Calculated properties

Compound	Symmetry	Method	Remark	Result
V2ZnC	P63/mmc	r2SCAN meta-GGA	-	calculated energy gap 0.00 eV
D023-ZrGa3	-	r2SCAN meta-GGA	-	spin polarization P of the electric current (P < 0 for minority spin) 0.0 %; smallest principal plasma frequency 3.68 eV; ωp (maximum over directions) 5.43 eV; ρλ figure of merit 18.8 10⁻¹⁶ Ω m²; (ρλ)_min (best transport axis) 15.6 10⁻¹⁶ Ω m²; ρλ along the worst axis 31.6 10⁻¹⁶ Ω m²
LiScSe2	R-3m	r²SCAN+rVV10	-	magnetic moment per atom 0.00 μB/atom
LuMgNiAl3	Cmcm	r2SCAN meta-GGA	-	magnetic moment per atom 0.00 μB/atom
Pb4Bi2O7	C2/m	r²SCAN+rVV10	-	calculated energy gap 1.84 eV
TiCoNiBe3	P-6m2	r2SCAN meta-GGA	the magnetic order is undecided	magnetic moment per atom 0.11 μB/atom
LiIr2Sn	Fm-3m	r2SCAN meta-GGA	-	mean atomic volume 14.7 A^3/atom
Lu2IrPd	P4/mmm	r2SCAN meta-GGA	-	calculated energy gap 0.00 eV